| compound | symmetry | system | method | IP of the freestanding monolayer [eV] | vacuum level offset ΔE_vac between the two sides of an isolated layer [eV] | calculated bulk-to-monolayer band-gap widening [eV] | net magnetic moment per unit area of a freestanding monolayer [μB per nm²] | exfoliation energy normalised by in-plane area [meV/Å²] |
|---|---|---|---|---|---|---|---|---|
| MnPo2 | P-3m1, #164 | - | r2SCAN+rVV10 | 4.59 | 0.00 | 0.00 | 25.0 | 27.7 |
| W26S53 | P1 | - | r2SCAN+D4 | 5.95 | 0.14 | 0.48 | 0 | 15.5 |
| 1T-TiSe2 | - | orbitals: Se Ti | r2SCAN+rVV10 | 5.46 | 0.00 | 0.00 | 0 | 21.8 |
| SnAsS | P-3m1, #164 | orbitals: As S Sn | r2SCAN+rVV10 | 5.48 | 0.00 | 0.00 | 0 | 18.2 |
| Ge3TaSb23Se43 | R3, #146 | - | r2SCAN+rVV10 | 5.76 | 0.21 | 0.02 | 0 | 2.6 |